When interstitial H in amorphous In-Ga-Zn-O with an In:Ga:Zn atomic ratio of 1:3:2 (averaged over samples) is calculated with HSE06 + transition-state theory with r²SCAN prefactors (remark: a learned potential made the glass; the activation energy is too high, to judge by measurements), the log10 of the defect's diffusivity in cm²/s (charge +1, at 100 °C) is -19.0, the log10 of the defect's diffusivity in cm²/s (charge +1, at 200 °C) is -15.2, the log10 of the defect's diffusivity in cm²/s (charge +1, at 300 °C) is -12.8 and the log10 of the defect's diffusivity in cm²/s (charge +1, at 400 °C) is -11.1.
We ran ωB97X-D3(BJ) on the exchange reaction HfI$_{4}$(g) + Al(CH$_{3}$)$_{3}$(g) → Hf(CH$_{3}$)I$_{3}$(g) + Al(CH$_{3}$)$_{2}$I(g) and found that its Hf-C distance (new bond in the first product) is 2.16 Å, its Hf-C Mayer bond order (new bond in the first product) is 1.14, its Hirshfeld charge on the Hf in the first product is 0.49 e, its Al-I distance (new bond in the second product) is 2.47 Å, its Al-I Mayer bond order (new bond in the second product) is 1.13 and its Hirshfeld charge on the Al in the second product is 0.53 e.